{"formula": "bare Ru(0001)", "case": "reaction Ru(chd)(CO)3 → C9H7O3Ru* + H* (by C-H scission; Ru(chd)(CO)3 = tricarbonyl(1,3-cyclohexadiene)ruthenium) at a full inhibitor layer of ethanol (bound by EtOH → C2H5O* + ½ H2; 5.7 per nm²), less one molecule per cell,, 1.57 nm² cell", "xc": "r2SCAN+rVV10", "remark": "an unconfirmed saddle; the inhibitors move aside, over an unknown barrier", "C–H distance between the reacting atoms in the transition state [Å]": 1.19, "H–Ru distance between the reacting atoms in the transition state [Å]": 1.76, "C–Ru distance between the reacting atoms in the transition state [Å]": 2.41}
{"formula": "W(110) (clean surface)", "case": "reaction Ru(EtCp)2 → C14H17Ru* + H* (by C-H scission; Ru(EtCp)2 = bis(ethylcyclopentadienyl)ruthenium) at a full inhibitor layer of trimethoxy(propyl)silane (bound by Si(nPr)(OMe)3 → SiC5H13O2* + CH2O* + ½ H2; 2.0 per nm²), less one molecule per cell,, simulation cell cross-section 1.48 nm²", "xc": "r2SCAN+rVV10", "remark": "the reference layer relaxed to a lower form", "C–H distance between the reacting atoms in the transition state [Å]": 1.47, "H–W distance between the reacting atoms in the transition state [Å]": 1.82, "C–W distance between the reacting atoms in the transition state [Å]": 2.27}